DFT results

At the hybrid DFT (HSE06) level, interstitial B in BN (space group F-43m) (charge 0, spin 1/2, about C2v symmetry, nucleus: B with 1 N at 1.28 Å and 2 B at 1.55 Å, part of the defect, 1.28 Å from the atom with the most spin) (remark: in a test radical the isotropic part was over 25% off the all-electron value) shows an a$_{iso}$(¹¹B) of -47.3 MHz and a dipolar hyperfine coupling T of ¹¹B (A∥ = a$_{iso}$ + 2T) of 17.2 MHz.